Computed values

HfSSb (space group C2/m) / r2SCAN / unscreened Drude plasma energy: 4.27 eV / minimum unscreened plasma energy over polarizations: 1.64 eV / energy of the lowest plasmon mode: 18.90 eV / solar absorptivity of the opaque material: 50 % / daylight transmission at 10 nm thickness: 33 % / hyperbolic bandwidth: 0.70 eV
Al2Cu2PdRhTi2 (space group P-4m2) / r2SCAN / 3d-projected electron count per Ti site in the occupied bands: 2.9 / barycentre of the filled part of the Ti 3d band referenced to the Fermi energy: -2.20 eV / 4d-projected electron count per Rh site in the occupied bands: 8.4 / barycentre of the filled part of the Rh 4d band referenced to the Fermi energy: -3.22 eV / 4d-projected electron count per Pd site in the occupied bands: 9.2 / barycentre of the filled part of the Pd 4d band referenced to the Fermi energy: -4.13 eV
In4MgRu (space group I4/mcm) / r2SCAN / shortest Mg–Ru bond length: 2.76 Å / shortest Ru–In bond length: 2.84 Å
CuLa2N (space group Cmcm) / r2SCAN / absolute value of the nuclear quadrupole coupling constant of nitrogen: 0.778 MHz / frequency of the uppermost N NQR line: 0.585 MHz